Calculated properties

When a Ga atom (bonded to 3 N at 1.85 to 1.88 Å; 2.3 Å from the defect's centre; 1.0 Å into the GaN from the interface) at a Ga dangling bond (backed by three N) with added H (charge +2; 0.3 Å into the amorphous SiO2 from the interface) in a stack of SiO2 on GaN(1-100) is calculated with HSE (remark: one small model of the interface; the passivant doesn't stay bonded at the defect; a bond of the stack has broken; the defect has rebonded away from its first site), the net charge on Ga from ground-state IAO population analysis is 0.99 e.
We ran HSE on a Ga atom (bonded to 5 O at 1.88 to 2.05 Å; 3.1 Å from the defect's centre; 3.5 Å into the amorphous In3GaZn2O8 from the interface) at an O vacancy with added 2 H (charge +4; 2.1 Å into the amorphous In3GaZn2O8 from the interface) in a stack of amorphous HfO2 on amorphous In3GaZn2O8 (remark: one small model of the interface; includes a wider rearrangement of the stack; the passivant doesn't stay bonded at the defect) and found that its net charge on Ga from ground-state IAO population analysis is 1.06 e.